Computed values

extra Ga atom at an interstitial site near the amorphous Al2O3/amorphous InGaZn4O7 interface (4.7 Å into the amorphous Al2O3 from interface 1, bonded to 5 O at charge +3, bonded to 1 Al + 2 O at charge +1) was studied in DFT-r2SCAN (remark: one site in one model; shallow levels aren't counted), where its stable charge q between the valence and conduction band edges of a-InGaZn4O7 equals 3 e.